Compound	Space group	Case	Theory	Bulk modulus [GPa]	experimental value
Sr4AuInN2	Amm2	-	SevenNet-l3i5 (machine-learned potential)	40	-
In3PSb2	Cmcm	-	MACE-MPA-0 (machine-learned potential)	41	-
VRuSi	F-43m	-	LDA	196	-
ordered TiNCl0.5Br0.5	Pmm2	-	LDA	64	-
HfMoN2	P-3m1	-	PET-MAD-S 1.6 (machine-learned potential)	266	-
face-centered cubic lutetium	-	-	PBE	44	Lu (hcp, P63/mmc): bulk modulus 47.6 GPa
ordered Ge1.5Si1.5N4	R3	-	PET-MAD-S 1.6 (machine-learned potential)	244	-
Na2TiMoO6	P4/mmm	-	PBE	169	-
rock-salt niobium(IV) carbide	-	cell parameters taken from NbN	PBE	362	unstrained NbC (Fm-3m): bulk modulus 300 GPa (ultrasonic)
ordered ZnS0.25Se0.25Te0.5	P3m1	-	PET-OMat-S (machine-learned potential)	50	-
ordered Sc0.25Ga0.5Al0.25N	Pm	-	PET-OMAD-S (machine-learned potential)	171	-
MnRh	Pm-3m	-	MACE-MPA-0 (machine-learned potential)	192	-